HfTi3Ge2 in I4mm
functional: r2SCAN+D3(BJ)-ATM
density of states within about 0.2 eV of the Fermi energy: 0.891 states/eV per atom

Hf₂CrIn in P4/mmm, uniaxially strained by +2.4% along [100], zero transverse strain
functional: PET-OMat-S (machine-learned potential)
frequency of the lowest Γ-point optical mode (negative values denote imaginary frequencies): 71.67 1/cm

LaSb2 in P21/c
functional: DFT-HSE06
calculated energy gap: 0.00 eV
expt.: LaSb2 (Cmce): band gap = 0 eV (a metal, no gap)

NbMo₃Pd₈ in C2/m
functional: AM05
density of states within about 0.4 eV of the Fermi energy: 0.627 states/eV per atom